First-principles data

formula, case, method, remark, result
Si–N bond cleavage in Si(CH₃)(NH₂)₂-NHSiH₃ (a cluster model of SiCN) by HF₂⁻ in aqueous solution, "3 additional explicit water molecules, 1 M etchant, associative pathway, not the lowest path found", ωB97M-V/SMD//B3LYP-D4, this method missed its lab check; ωB97M-V's Si-N barriers are far below those from measured etch rates, Gibbs energy barrier at 25 °C (largest rise from the reactants or any minimum reached first) 79.9 kJ/mol
cleavage of the Si–Si bond in the Si cluster model Si(SiH₃)₂(OH)-SiH₃ by aqueous F⁻, "with 2 extra explicit water molecules and 1 M etchant, via an associative route", ωB97M-V/SMD//B3LYP-D4, this method missed its lab check, "Gibbs energy barrier at 25 °C (largest rise from the reactants or any minimum reached first) 44.9 kJ/mol; log10 of the Eyring rate per bond in s⁻¹ (25 °C, 1 mol/L of etchant) 4.9; log10 of the second-order Eyring rate constant per bond in L mol⁻¹ s⁻¹ (25 °C, dilute limit) 4.9"